Simulation summary

tetragonal NaEuCu2F8 in I422, tetragonal / DFT-r2SCAN / √⟨u_c²⟩ of Na at 298 K: 0.123 angstrom / u_rms of Na perpendicular to c at 298 K: 0.114 angstrom / √⟨u_c²⟩ of Eu at 298 K: 0.075 angstrom / u_rms of Eu perpendicular to c at 298 K: 0.083 angstrom / √⟨u_c²⟩ of Cu at 298 K: 0.086 angstrom / u_rms of Cu perpendicular to c at 298 K: 0.098 angstrom
Cu2SnSe2S in Cmc21 / DFT-r2SCAN / r.m.s. amplitude of vibration of copper parallel to the a axis at 298 K: 0.130 angstrom / root-mean-square displacement of copper atoms along b at 298 K: 0.133 angstrom / √⟨u_c²⟩ of Cu at 298 K: 0.129 angstrom / r.m.s. amplitude of vibration of tin parallel to the a axis at 298 K: 0.101 angstrom / root-mean-square displacement of tin atoms along b at 298 K: 0.103 angstrom / √⟨u_c²⟩ of Sn at 298 K: 0.099 angstrom
monoclinic Mg(ClO4)2 in P2_1/c, monoclinic / DFT-r2SCAN / r.m.s. amplitude of vibration of magnesium parallel to the a axis at 298 K: 0.097 angstrom / root-mean-square displacement of magnesium atoms along b at 298 K: 0.094 angstrom / √⟨u_c²⟩ of Mg at 298 K: 0.107 angstrom / r.m.s. amplitude of vibration of chlorine parallel to the a axis at 298 K: 0.099 angstrom / root-mean-square displacement of chlorine atoms along b at 298 K: 0.097 angstrom / √⟨u_c²⟩ of Cl at 298 K: 0.100 angstrom
triclinic PtSi3As2 in P1, triclinic / DFT-r2SCAN / r.m.s. amplitude of vibration of platinum parallel to the a axis at 298 K: 0.059 angstrom / root-mean-square displacement of platinum atoms along b at 298 K: 0.059 angstrom / √⟨u_c²⟩ of Pt at 298 K: 0.059 angstrom / r.m.s. amplitude of vibration of silicon parallel to the a axis at 298 K: 0.071 angstrom / root-mean-square displacement of silicon atoms along b at 298 K: 0.069 angstrom / √⟨u_c²⟩ of Si at 298 K: 0.071 angstrom